DFT results

C on O's site in alpha-quartz SiO2 [P3221] (charge -1, spin 1/2, about C1 symmetry, nucleus: O with 2 Si at 1.60 to 1.65 Å, 2.81 Å from the atom with the most spin) was studied in HSE06, where its net p spin on the atom (in its PAW sphere) equals 0.021 electrons.